Simulation summary

Within r2SCAN+rVV10, a surface W atom (bonded to 10 W, and to C of the adsorbate; 0.1 Å above the adsorbate-free surface's top heavy atom; one of 4 alike) beside reacted tricarbonyl(1,3-cyclohexadiene)ruthenium (split into C8H8O2Ru (on W) and CO (on W)) on pristine tungsten (110) substrate (adsorption density 0.88 nm⁻²) (remark: other products may be lower) is found to have a minimum bond distance r_min(W–W) of 2.72 angstrom, a maximum W–W bond length of 3.19 angstrom and a W–C bond length to the adsorbate of 2.15 angstrom.